First-principles data

HSE06 hybrid DFT run on monoclinic hafnium dioxide [P21/c, no. 14], Sr–Sn defect pair (Sr_Hf–Sn_Hf), charge -1, spin 1/2, about C1 symmetry, nucleus: Hf with 7 O at 2.03 to 2.29 Å, 2.14 Å from the atom with the most spin (remark: this charge is never the stable one; the isotropic part lacks core polarization) finished: isotropic hyperfine coupling constant of ¹⁷⁷Hf = -5.79 MHz, axial part (A∥ − A_iso)/2 of the ¹⁷⁷Hf hyperfine tensor = 1.38 MHz